Computed values

Crystal	Case	Method	Remark	Result
SrMg(110) on a ScAlN2(010) [wurtzite (10-10)] substrate	-	r²SCAN+rVV10	this method failed a lab check: work of separation	W_sep 1.44 J m-2
LuRh2(110) on a cubic LaAlO3(110) substrate	-	r²SCAN+rVV10	this method failed a lab check: work of separation	W_sep 2.07 J m-2
BaF2(111) on a Mo(111) substrate	-	r²SCAN+rVV10	an idealized interface; this method failed its lab check	relaxed-ion A/C of the interface -0.5 m²/F; extra SiO₂-equivalent thickness with electronic and lattice screening -0.2 Å
tetragonal HfO2(101) on a RbSmO2(0001) substrate	-	r²SCAN+rVV10	-	W_sep 0.26 J m-2; smallest cross-interface atomic separation 3.23 Å; interfacial dipole 0.73 eV
KPrS2(10-14)/Ta2O5(100)	-	r²SCAN+rVV10 with HSE06 band edges	4f levels left out	valence band offset (KPrS2 relative to Ta2O5) 2.32 eV; conduction band offset (KPrS2 relative to Ta2O5) 0.71 eV
V5Si3/Si(110) interface, with interfacial Hf	-	r²SCAN with HSE06 band edges	this method failed its lab check	electron Schottky barrier 0.37 eV; hole Schottky barrier 0.75 eV
Pt(001) on MgGa2O4(001) (spinel structure)	-	r²SCAN+rVV10	-	metal–substrate distance 2.19 Å
Imma NiFe2O4(101) [spinel (111)] on 4H SiC(10-10)	-	r²SCAN+rVV10	-	W_sep 3.13 J m-2; smallest cross-interface atomic separation 1.66 Å; interfacial dipole -1.12 eV
RuAl(111) on a Pt3Ge(101) substrate	-	r²SCAN+rVV10	-	W_sep 4.36 J m-2; smallest cross-interface atomic separation 2.47 Å; work function of RuAl minus that of Pt3Ge -0.75 eV
RhO2/Si(001) interface	-	r²SCAN	-	areal energy density of the interface -6.51 J m-2
W3Nb gate electrode on amorphous Al2O3	-	r²SCAN	a learned potential made the glass; this method failed a lab check: effective work function on HfO₂	effective work function (EWF) 4.087 eV
crystalline ZrAlC2 gate electrode on amorphous HfSiO4, interfacial oxygen 2 nm⁻²	-	r²SCAN	a learned potential made the glass	work function Φ of the detached electrode 4.032 eV; ideal work of separation with unrelaxed surfaces 2.036 J m-2
C49-TiSi2(131)/Si(111) interface with N substituted for Si	1.3×10¹⁴ cm⁻²	HSE	another sort of site lies lower; a nearly equal site gives another shift; this method puts another site lower; an idealized interface; the same calculation in r2SCAN failed its lab check	electron SBH 0.95 eV; barrier height for hole injection from the contact 0.20 eV
YScO3(110)/Ca3Ti2O7(110)	-	r²SCAN+rVV10 with HSE06 band edges	-	valence band offset (YScO3 relative to Ca3Ti2O7) 0.47 eV; conduction band offset (YScO3 relative to Ca3Ti2O7) 2.75 eV
Au(111) bonded to Sb2O3(100)	-	r²SCAN+rVV10	-	metal–substrate distance 2.42 Å
La2O2Se(01-11)/MgCN2(01-12)	-	r²SCAN+rVV10 with HSE06 band edges	-	valence band offset (La2O2Se relative to MgCN2) 0.94 eV; conduction band offset (La2O2Se relative to MgCN2) -0.83 eV
AuZn(110)/B6As(10-11)	-	r²SCAN+rVV10 with HSE06 band edges	this method failed a lab check: a barrier's change between two metals on one substrate	electron Schottky barrier 1.70 eV; hole Schottky barrier 1.69 eV
crystalline Hf3AlC4 gate electrode on amorphous HfO2, interfacial oxygen 7 nm⁻²	-	r²SCAN	a learned potential made the glass; this method failed its lab check	effective work function (EWF) 3.756 eV
NiAl(110) on a monoclinic Ga2O3(100) substrate	-	r²SCAN+rVV10	this method failed a lab check: work of separation	W_sep 1.00 J m-2
crystalline NbZn gate electrode on amorphous ZrO2	-	r²SCAN	a learned potential made the glass	work function Φ of the detached electrode 4.043 eV; ideal work of separation with unrelaxed surfaces 2.926 J m-2
ZrAl3/3C-SiC(001) interface	-	r²SCAN with HSE06 band edges	this method failed its lab check	electron Schottky barrier 0.47 eV; hole Schottky barrier 1.75 eV
rhombohedral Al2O3(0001) on a Ru(0001) substrate	-	r²SCAN+rVV10	an idealized interface; this method failed its lab check	high-frequency (clamped-ion) inverse interface capacitance -1.0 m²/F; EOT adder in the frozen-ion approximation -0.3 Å
amorphous La0.5Sm0.5O1.09N0.27 on Si	-	r²SCAN	a learned potential made the glass; this method failed its lab check	insulator density 6.502 g/cc; insulator's high-frequency relative permittivity ε∞ 4.717
I4/mcm Pt3Ge(101) on I-42d AgInTe2(001)	-	r²SCAN+rVV10	this method failed a lab check: work of separation	W_sep 1.68 J m-2